Computed values

Measurements on HfO2 (amorphous) find a band gap of 5.7 eV (electron energy loss spectroscopy). According to DFT-LDA, HfO2 (Pbca) has a theoretical energy band gap of 4.12 eV.

At the MACE-MPA-0 (machine-learned potential) level, hexagonal Co-Cu-Bi compound CoCuBi3 (P6_3mc) shows a formation energy of 0.16 eV per atom.

According to PBEsol+DMFT, cubic Mo-Mn-Fe-Zn compound MoMnFeZn (F-43m) has a largest long-lived d-shell local moment in the paramagnetic state of 0.986 μ_B, a largest instantaneous d-shell magnetic moment of 2.175 μ_B and a mass enhancement factor of 1.803.

According to PET-OMAD-S (machine-learned potential), HfTiSb (P-62m) has a compression modulus of 123 GPa.